[PET-OMat-S (machine-learned potential)] Ir2 Np1 Si2 (space group P4/nmm, tetragonal) (remark: not the ground state): ΔE_f = -0.8 eV per atom
[DFT (LDA)] TiSe (space group Pnma) (remark: doubtful: it includes the strain energy of another functional's geometry): ΔE_f = -1.2 eV per atom [experimental value: TiSe (phase not stated): formation enthalpy -222 kJ/mol (298.15 K, provisional value, uncertainty 42 kJ/mol, phase homogeneity range uncertain, calorimetry)]
[DFT-r2SCAN] Ba4 Ge4 Si3 Sn1 (space group P1, triclinic): ΔE_f = -0.5 eV per atom
[SCAN+rVV10] Al2 Ga3 P4 Sb1 (space group R3m, rhombohedral) (remark: doubtful: it includes the strain energy of another functional's geometry): ΔE_f = -0.4 eV per atom
[DFT-r2SCAN] Hf1 N4 Nb1 Zr2 (space group R-3m, rhombohedral): ΔE_f = -1.7 eV per atom
[DFT-r2SCAN] ThOHCl (space group R-3m) (remark: doubtful: it includes the strain energy of another functional's geometry): ΔE_f = -2.6 eV per atom
[MACE-MPA-0+D3(BJ) (machine-learned potential)] Re2 S1 Se1 Te2 (space group P-1, triclinic): ΔE_f = -0.3 eV per atom
[DFT-HSE06] Cu4 P2 Y1 (space group P42/mnm, tetragonal) (remark: doubtful: it includes the strain energy of another functional's geometry): ΔE_f = -0.6 eV per atom
[DFT (LDA)] Mg1 Rh1 Zn1 (space group I4/mmm, tetragonal) (remark: doubtful: it includes the strain energy of another functional's geometry): ΔE_f = -0.3 eV per atom
[SevenNet-0 (machine-learned potential)] V3Cr2 (space group I4/mmm): ΔE_f = -0.1 eV per atom
[MACE-MPA-0 (machine-learned potential)] S3 Sc4 Se1 Te1 (space group P-1, triclinic): ΔE_f = -1.7 eV per atom
[PET-OMat-S (machine-learned potential)] Ta2Nb2V3C7 (space group R-3m): ΔE_f = -0.5 eV per atom
[SevenNet-l3i5+D3(BJ) (machine-learned potential)] Sc2Se3 (space group R-3c): ΔE_f = -1.7 eV per atom
[r²SCAN+SOC] Pt1 Ru2 Sc3 (space group P4/mmm, tetragonal) (remark: doubtful: it includes the strain energy of another functional's geometry): ΔE_f = -0.9 eV per atom
[DFT-PBEsol] C1 S3 Sc4 (space group I4/mmm, tetragonal): ΔE_f = -1.7 eV per atom
[DFT-r2SCAN] Pd5 Si1 Zn2 (space group Pbam, orthorhombic): ΔE_f = -0.6 eV per atom
[N12] Nb3 Pt12 Ta1 (space group Fmm2, orthorhombic) (remark: doubtful: it includes the strain energy of another functional's geometry): ΔE_f = -0.7 eV per atom
[DFT-HSE06] Cu4 Pd5 V1 (space group P4/mmm, tetragonal) (remark: doubtful: it includes the strain energy of another functional's geometry): ΔE_f = -0.3 eV per atom
[DFT-r2SCAN] La5AgIn4 (space group P4/mmm): ΔE_f = -0.6 eV per atom
[MS2] Ag1 Ca1 Ga1 Mg1 Se4 (space group I-4, tetragonal) (remark: doubtful: it includes the strain energy of another functional's geometry): ΔE_f = -1.0 eV per atom
[r²SCAN+SOC] Bi1 Zr8 (space group I4/mmm, tetragonal) (remark: doubtful: it includes the strain energy of another functional's geometry): ΔE_f = -0.1 eV per atom
[DFT-PBEsol] Ru2TaNbC3 (space group P-1): ΔE_f = -0.2 eV per atom
[DFT (LDA)] CeNiAl4 (space group Cmcm) (remark: doubtful: it includes the strain energy of another functional's geometry): ΔE_f = -0.5 eV per atom
[OFR2] Cu1 Sc1 Zr4 (space group P4/mmm, tetragonal) (remark: doubtful: it includes the strain energy of another functional's geometry): ΔE_f = 0.0 eV per atom
[DFT-r2SCAN] CsFeI2Br (space group C2/m): ΔE_f = -1.2 eV per atom
[r²SCAN+SOC] Li3MgRh4Zn4 (space group Cm) (remark: doubtful: it includes the strain energy of another functional's geometry): ΔE_f = -0.3 eV per atom
[DFT-r2SCAN] Ag2 Pd3 Sn1 (space group P2/m, monoclinic): ΔE_f = -0.3 eV per atom
[DFT (LDA)] C2 K1 Rb1 (space group Pnma, orthorhombic) (remark: doubtful: it includes the strain energy of another functional's geometry): ΔE_f = 0.4 eV per atom
[MACE-MPA-0 (machine-learned potential)] Nb1 P2 Ta1 Ti4 (space group Amm2, orthorhombic): ΔE_f = -0.8 eV per atom
[r²SCAN+rVV10] Ni3Co2Pt (space group Pm) (remark: doubtful: it includes the strain energy of another functional's geometry): ΔE_f = 0.0 eV per atom
[DFT-PBEsol] As4 Ga4 In1 N1 (space group Cm, monoclinic): ΔE_f = -0.2 eV per atom
[r²SCAN+D3(BJ)-ATM] As2 S1 Te2 (space group P-1, triclinic), atomically thin sheet, layer count 1: ΔE_f = 0.0 eV per atom